Calculated properties

HSE06 ΔSCF on r2SCAN geometries gives a vacancy on the Ga sublattice (V_Ga) in monoclinic Ga2O3 (charge -3, on the Ga site with 4 O at 1.84 to 1.87 Å, atom: O with 3 Ga at 1.89 to 1.94 Å, 2.0 Å from the defect) (remark: such values missed their lab check) an O 1s XPS chemical shift vs. the equivalent site in the defect-free crystal of -2.18 eV and an O 1s core-level binding energy shift relative to the average over O sites in the perfect crystal of -2.08 eV. rev-vdW-DF2 predicts that the reaction H2* → 2 H* on Ni/Si-terminated NiSi(111) precovered with 2.6 Si per nm² (slab area 1.16 × 10⁻¹⁴ cm² per cell) (remark: this method missed its lab check on clean surfaces' barriers) has an Ea from the adsorbed reactant of 0.50 eV, an ETS − E(separately adsorbed products) of 1.13 eV and a transition-state energy referenced to the vapor-phase reactant of 0.44 eV. transition-state theory on ωB97M-V//r2SCAN+rVV10 predicts that the reaction O-H* + Hf(NEtMe)4 → O-Hf(NEtMe)3* + HNEtMe (Hf(NEtMe)4 = tetrakis(ethylmethylamido)hafnium) at a full inhibitor layer of acetic acid (bound by AcOH + OH* → C2H3O2* + H2O; 6.7 per nm²), less one molecule per cell, on amorphous HfO2 with 6.7 OH per 100 Å² of surface (10 Pa gas pressure, 1.19 nm² cell) (remark: not checked against measurements; a surface atom is drawn up, over an unknown barrier; crowded by its periodic images; from a constrained structure, not a true saddle; one patch of a glass that a learned potential made; the true top may be higher; with estimated vibrations) has a log10 of the first-order rate constant for reaction of the adsorbed species, in s⁻¹, at 250 °C of 3.0. DFT (r2SCAN) gives Al (space group Fm-3m) (under negative hydrostatic pressure) a lowest phonon frequency on a small supercell's q-grid at mean linear strain ε = 10% (zone-centre acoustic modes omitted, negative for an unstable mode) of 1.52 THz. r2SCAN-D4//ωB97X-D3(BJ) predicts that the gas-phase dissociative ionization e⁻ + TiMeCl3 → TiMeCl2 + Cl⁺ + 2 e⁻ (remark: not checked against measurements) has a thermochemical reaction threshold ΔE(0 K) of 17.51 eV. DFT-LDA predicts that wurtzite AlN with a B cation site fraction of 16.7% and every dopant column along c fully occupied (fully relaxed Al40B8N48 supercell, single-domain) (remark: not checked against measurements) has a piezoelectric tensor component e33 of 1.68 C/m², a piezoelectric tensor component e31 of -0.63 C/m², a piezoelectric tensor component e15 of -0.27 C/m² and an effective piezoelectric stress coefficient e31,f of a clamped film of -1.19 C/m². DFT (r2SCAN) predicts that an In atom (neighbours O at 2.02, 2.04, 2.08 and 2.14 Å; nearest metal In at 3.33 Å; 2.19 Å from the defect) at an O vacancy (charge +2; the missing O was bonded to 4 In; nearest metals In at 2.1 Å, In at 2.2 Å, In at 2.9 Å, In at 3.0 Å and In at 3.9 Å) in In2O3 with an amorphous structure (remark: such values missed their lab check, which had only other elements; a learned potential made the glass) has a ¹¹⁵In nuclear quadrupole coupling constant (C_Q) of 298 MHz and an EFG asymmetry parameter η of 0.59. HSE06 on r2SCAN geometries predicts that a Zn atom (bonded to 4 O at 1.86 to 2.19 Å) in amorphous indium gallium zinc oxide with an atomic ratio of In:Ga:Zn = 3:1:2 (non-defective cell, melt-quench realization 7) (remark: such values missed their lab check; a learned potential made the glass) has a ⁶⁷Zn NMR quadrupolar coupling parameter C_Q of -34.1 MHz. harmonic transition-state theory on r2SCAN+rVV10//rev-vdW-DF2 gives HN(CH3)2* dissociation to CH3NHCH2* + H* at the (110) surface of tungsten (remark: the same calculation in rev-vdW-DF2 missed its lab check on barriers) a decadic logarithm of the forward rate coefficient in s⁻¹ at 200 °C of 7.5, a decadic logarithm of the forward rate coefficient in s⁻¹ at 300 °C of 8.3, a decadic logarithm of the forward rate coefficient in s⁻¹ at 400 °C of 8.9, a log10 of the reverse rate constant in s⁻¹ at 300 °C, per site at unit coverages of -0.6 and a reactive sticking coefficient at 300 °C (log10) of 0.0. r2SCAN+rVV10 gives a free-standing (-101) film of 8 cation layers cut from monoclinic (P21/c) ZrO2 (with 4 H2O taken up on each face per 35 Å² cell) (remark: not checked against measurements) a percentage change from bulk in the separation of cation layers 1 and 2 (labelled from the surface inwards, mean of upper and lower faces) of -3.8 %, a percentage change from bulk in the separation of cation layers 2 and 3 (labelled from the surface inwards, mean of upper and lower faces) of 1.4 %, a percentage change from bulk in the separation of cation layers 3 and 4 (labelled from the surface inwards, mean of upper and lower faces) of 0.4 % and a percentage change from bulk in the separation of cation layers 4 and 5 (labelled from the surface inwards, mean of upper and lower faces) of -0.2 %. PBEsol on r2SCAN geometries predicts that interstitial Al in low-density vitreous SiO2 (charge state +1, averaged over cells) (remark: not checked against measurements; the glass is a bond-switching model; an electronic state is unsure) has a ΔE‡ for 10 Å migration from the lowest-energy site of 2.41 eV. CCSD(T)//ωB97X-D3(BJ) gives the process e⁻ + TiCl3(OSiH3) → TiCl3⁻ + SiH3O (DEA, gas phase) (remark: not checked against measurements; a large triples correction) a thermochemical reaction threshold ΔE(0 K) of 3.02 eV. PBE0-D3(BJ) gives the gas-phase reaction SiH3Me + H2O → SiH3(OH) + CH4 a reaction enthalpy at 298 K of -77.9 kJ mol⁻¹ and an entropy of reaction, ΔS_rxn (T = 298 K, P = 1 bar) of 0 J/(mol K). r2SCAN+rVV10 with PBEsol's Born charges and ε∞ predicts that TiO2:Y,F (rutile, 2 Y_Ti + 2 F_O in 8 f.u.) (stress-free P1 phase, most stable arrangement tested, ideal rutile frame with a ≤ b, single-domain state at fixed strain and 0 K) (remark: this method missed its lab check; the rutile cell is partly reconstructed; undoped rutile TiO2 comes out much too soft) has a lowest principal value of the static dielectric constant κ of 14.4, a second-largest eigenvalue of the total (electronic + ionic) dielectric tensor of 35.6 and a largest eigenvalue of the static dielectric tensor of 63.6. CCSD(T)//ωB97X-D3(BJ) gives the gas-phase dissociation LaMeCl2 → LaCl2 + CH3 (remark: not checked against measurements) a bond dissociation energy at 0 K of 2.76 eV. harmonic transition-state theory on optB88-vdW//rev-vdW-DF2 predicts that the reaction SiFCH3* → SiCH3* + F* on Ni-terminated δ-Ni2Si(100) (axes b < a < c) (remark: the same calculation in rev-vdW-DF2 missed its lab check on barriers) has a decadic logarithm of the forward rate coefficient in s⁻¹ at 200 °C of 5.3, a decadic logarithm of the forward rate coefficient in s⁻¹ at 300 °C of 6.7, a decadic logarithm of the forward rate coefficient in s⁻¹ at 400 °C of 7.7 and a log10 of the reverse rate constant in s⁻¹ at 300 °C, per site at unit coverages of 8.6.